{"compound": "NaIn3Se3", "space_group": "Pnnm", "method": "r2SCAN+rVV10", "magnetic moment [μB per atom]": 0.00}
{"compound": "RaTeI", "space_group": "Pnma, orthorhombic", "method": "r2SCAN+rVV10", "mass per unit volume [g/cm³]": 6.41, "ΔE vs. competing phases [meV per atom]": -17, "E_coh [eV/atom]": 3.61}
{"compound": "GeH (germanium monohydride)", "space_group": "P63/mmc, hexagonal", "method": "HSE06 with spin-orbit coupling", "offset of the lowest direct bandgap above the fundamental bandgap (HSE06 hybrid functional with spin–orbit interaction) [eV]": 0.00, "decrease in the HSE06 bandgap on including SOC [eV]": 0.10}
{"compound": "ScPbO2F", "space_group": "P4mm, tetragonal", "method": "DFT-r2SCAN", "volume [Å3/atom]": 14.6}
{"compound": "D019 Ni3Zr", "method": "phonons alone in r2SCAN, at 300 K", "electron mean free path λ at 300 K (r2SCAN) [nm]": 41.0}
{"compound": "KBe2Br3Cl2", "space_group": "C2", "method": "r2SCAN+rVV10", "E_f [eV/atom]": -1.53}
{"compound": "CsSbF6 (cesium hexafluoroantimonate)", "space_group": "R-3, rhombohedral", "method": "the Bethe-Salpeter equation (on r2SCAN's bands)", "total oscillator strength per unit volume of the lowest-energy bright exciton [per nm³]": 2.14, "exciton singlet–triplet splitting [meV]": 376.0, "oscillator strength of the first bright exciton along its strongest polarization direction [per nm³]": 3.2, "BSE-calculated electron–hole binding energy of the lowest-lying spin-singlet exciton [eV]": 3.341, "splitting between the lowest singlet and the lowest bright exciton [meV]": 857}
{"compound": "ZrHfMg", "space_group": "Cmcm, orthorhombic", "method": "DFT-r2SCAN", "mass per unit volume [g/cm³]": 7.31, "ΔE vs. competing phases [meV per atom]": 121, "E_coh [eV/atom]": 4.49, "DOS at E_F [per eV per atom]": 0.97}